Calculated properties

Compound & Symmetry & System & Method & Remark & Result \\
\hline
reaction TaCpN* → Ta(Cp)* + N* on N-terminated ε-TaN(10-11) & - & - & harmonic transition-state theory on RPBE//rev-vdW-DF2 & the saddle has no imaginary mode on a rigid slab & log₁₀ of the forward rate constant kf (s⁻¹) at 200 °C 3.1; log₁₀ of the forward rate constant kf (s⁻¹) at 300 °C 4.8; log₁₀ of the forward rate constant kf (s⁻¹) at 400 °C 6.0; log₁₀(k_−1/s⁻¹), reverse step, per site with θ = 1 for each reacting adsorbate, T = 300 °C 9.3 \\
amorphous oxide of In and Zn in the atomic ratio 5:1 & - & Zn atom (bonded to 4 O; 3.99 Å from the defect) at an O vacancy (charge 0; the missing O was bonded to 3 In and 1 Zn; nearest metals In at 2.0 Å, In at 2.2 Å, In at 2.5 Å, Zn at 3.3 Å and In at 3.5 Å) & r2SCAN meta-GGA & not checked against measurements; a learned potential made the glass; it may ionize in a larger cell; with the core hole its sign may differ & initial-state Zn 1s core-level shift (CLS) from the mean Zn binding energy in the defect-free film 0.14 eV; initial-state ΔBE(Zn 1s) vs. the same atom without the defect 0.05 eV \\
otherwise hydrogen-terminated Si(110) surface & - & band of the Si-H stretch of SiH bonded to Ge and two Si (one mode per cell) beside the reacting site before the step AsH3(g) → AsH2* + H* (at two bonded surface atoms (bare Ge and bare Ge)), simulation cell of 1.3 nm² & DFT (PBEsol) & - & ω_harm 2061 cm^-1 \\
a-InGaZnO (In:Ga:Zn = 5:1:3) & - & O atom (bonded to 2 In and 2 Zn; 3.63 Å from the defect) at an O vacancy holding one H (charge -1; as H on metal; the missing O was bonded to 1 In, 1 Ga and 1 Zn; nearest metals Zn at 1.5 Å, In at 2.1 Å, Ga at 2.5 Å, Zn at 3.3 Å and Zn at 3.4 Å) & r2SCAN meta-GGA & such values missed their lab check; a learned potential made the glass; it may ionize in a larger cell; metals trap two of the electrons, and in HSE06 such forms are almost never as stable as charge +1 & ¹⁷O NMR quadrupolar coupling parameter C_Q 3.95 MHz; quadrupolar asymmetry parameter ηQ 0.50 \\
near-interface interstitial H atom in the pseudomorphic In₀.₅Ga₀.₅As-on-InP(001) stack & - & 7.0 Å into InP from interface 1, charge +1 configuration bonded to 1 P, charge -1 configuration bonded to 1 In & HSE06 hybrid DFT & one site in one model; one charge is only metastable; its depth differs with its charge; this method missed its lab check; includes rebonding & total mass-weighted displacement, +1/-1 11.5 amu^½ Å \\
amorphous oxide of In and Ga in the atomic ratio 1:2 & - & O atom (bonded to 1 In and 2 Ga; 3.69 Å from the defect) at interstitial H (charge +1; as a hydroxyl; nearest metals Ga at 2.6 Å, Ga at 2.6 Å, Ga at 2.7 Å, Ga at 3.1 Å and In at 3.3 Å) & LAK on r²SCAN geometries & such values missed their lab check; a learned potential made the glass; includes a lasting rearrangement of the glass & ¹⁷O NMR quadrupolar coupling parameter C_Q 4.65 MHz \\
IM2 (aqueous Si–Ge cleavage by HF₂⁻, SiH₂(GeH₃)-GeH₃ cluster model of SiGe) & - & no further explicit waters, etchant at 1 mol/L, associative path; at this point: with the bond broken and a new group on the center & ωB97M-V/SMD//B3LYP-D4 & - & Si–Ge(leaving group) Wiberg bond index 0.06; IAO partial charge of the central Si 0.90 e; charge of the departing Ge atom in the intrinsic atomic orbital basis -0.23 e; Wiberg index of the Si–F bond just formed 0.56 \\
sulfur-doped 4H-SiC (P6_3mc) containing 3.0×10²¹ cm⁻³ of substitutional S_C (6.25% of that sublattice) & - & r2SCAN cell dimensions of the dopant-free crystal, periodic neutral dopants, h site 4-fold coordinated by Si, local point group 3m, spin-orbit effects excluded & HSE06 on r²SCAN geometries & not checked against measurements; the structure may be peculiar to so small a cell; another form is close in energy, and other methods may prefer it; the conduction band edge is ill-defined & doping-induced shift of the lowest level of the split conduction band edge -2.944 eV; spectral weight of the lowest CBM-derived level 12 %; change in energy on doping of the second-lowest level arising from the conduction band edge splitting -0.289 eV; spectral weight of the second-lowest sublevel of the split CBM 16 %; doping-induced shift of the third-lowest sublevel of the split conduction band edge -0.134 eV; w3 of the split conduction band minimum 40 % \\
dissociation of AlCl₃* into AlCl₂* and Cl* on the Al-terminated θ-CuAl₂(001) surface precovered with 6.8 I atoms/nm² & - & A = 1.46 nm² & rev-vdW-DF2 & this method missed its lab check on clean surfaces' barriers; the saddle has no imaginary mode on a rigid slab; the surface itself rearranges; the layer rearranges into a higher form than its reference, and a lower one may exist; it binds differently on the clean surface & ΔΔE_TS (covered − clean, each vs. gas phase) 1.81 eV \\
unmodified AlN (10-10) surface & - & ordered monolayer of the thiol C6HF5S (R-SH → RS* + H*, R = pentafluorophenyl, H* on a surface anion), coverage 3.24 molecules nm⁻², 2 per surface cell & r²SCAN+rVV10 on rev-vdW-DF2 geometries & not checked against measurements & monolayer formation energy per molecule from the uncoated substrate and the vapor (negative values favorable) -3.88 eV \\
Ga dangling bond (backed by three N) with added SH near the interface of Al2SiO5 on GaN(0001) & - & 0.8 Å from the Al₂SiO₅/Ga-face GaN(0001) interface (interface 1), on the GaN side & HSE06 hybrid DFT & one site in one model; the site was built around H, so may be tight; a lower structure may be missing; the passivant also bonds to other atoms; includes a wider rearrangement of the stack; its depth differs with its charge; not checked against measurements & SH binding energy (positive = bound), free-radical reference, Fermi level at the top of the GaN valence band 1.78 eV; SH binding energy vs. the free radical, positive when bound, EF at GaN mid-gap 0.17 eV \\
the reaction O3* → O2* + O* on Rh(111) precovered with 4.0 Cl per nm² & - & 1.01 nm² cell & harmonic transition-state theory on rev-vdW-DF2 & this method missed its lab check on clean surfaces' barriers; a stray imaginary mode, so a lower structure may lie near; any barrier to entering the layer is left out; no saddle was found on the path & log10 of the reactive sticking coefficient at 300 °C, neglecting site blocking by the layer 0.0 \\
wurtzite GaN & P6₃mc, #186 & As incorporated on the N sublattice paired with Ca incorporated on the Ga sublattice, charge 0, spin 1/2, about C3v symmetry, nucleus: Ga with 4 N at 1.94 to 1.95 Å, 4.52 Å from the atom with the most spin, mean of 6 alike & HSE06 hybrid DFT & the isotropic part lacks core polarization & A_iso(⁶⁹Ga) -5.74 MHz; axial hyperfine coupling constant b of ⁶⁹Ga (with A∥ = a + 2b) 1.11 MHz \\
α-cristobalite SiO₂(101) surface with 4.9 single silanol groups per nm² & - & band of the wag of CH2 bonded to C and Zn (mixed with the rock of CH3 bonded to C; one mode per cell) at the reacting site after the step Hf-O-H* + ZnEt2 → Hf-O-ZnEt* + C2H6 (earlier: HfCl4 binds at O-H and loses Cl as HCl, then H2O replaces the grafted group's Cl with OH, releasing HCl (three times)), simulation cell of 1.6 nm² & rev-vdW-DF2 & such values missed their lab check in r2SCAN+rVV10; the product may have lower forms & ω_harm 1170 cm^-1 \\
tetragonal rutile SnO₂ & - & S incorporated on the O sublattice, spin magnetic moments of 1 and 0 μB in charge states +1 and 0, respectively & HSE06 hybrid DFT & one charge is never the lowest (negative U); such energies were too low in their lab check & vertical luminescence energy for conduction-band electron capture, initial defect charge +1 0.92 eV; E_abs for electron photoemission to the conduction band from q = 0 (vertical) 2.63 eV; vertical emission energy for recombination of a valence band hole with the defect in charge state 0 0.23 eV; vertical photoionisation energy for hole release from charge state +1 1.94 eV \\
amorphous In-Ga oxide (In:Ga = 2:1) & - & Ga atom (bonded to 4 O; 3.61 Å from the defect) (the higher in shift of 2 such) at an O vacancy holding two H (charge +2; as one H on metal and a hydroxyl; the missing O was bonded to 4 In; nearest metals In at 2.1 Å, In at 2.2 Å, In at 2.5 Å, In at 2.6 Å and Ga at 3.6 Å) & r2SCAN meta-GGA & not checked against measurements; a learned potential made the glass; without the cell's charged background, about 0.2 eV higher per unit of positive charge; with the core hole its sign may differ & initial-state Ga 1s core-level shift (CLS) from the mean Ga binding energy in the defect-free film 0.33 eV; initial-state ΔBE(Ga 1s) vs. the same atom without the defect 0.12 eV \\